Computed values

Task: estimate the r2SCAN result for Sc dopant at the fcc-Cu Σ17[001](410) STGB (replacing Cu at the most compressed boundary site, coverage of one solute atom per 0.79 nm²) (remark: this method missed its lab check).
Answer: segregation energy relative to a substitutional site in bulk Cu (negative = favorable segregation) 0.74 eV

Q: What does r2SCAN+rVV10 give for a Si dangling-bond site (neighbours: two C, one O) near the SiO2-on-3C-SiC(001) interface (0.8 Å into the 3C-SiC from interface 1, total charge 0, reaction: Si• + H2O → Si-OH + H) (remark: one path at one site in one model; the bonds that change differ from those named; the products have a lower arrangement; not checked against measurements)?
A: The reaction energy (negative = exothermic) is 1.69 eV.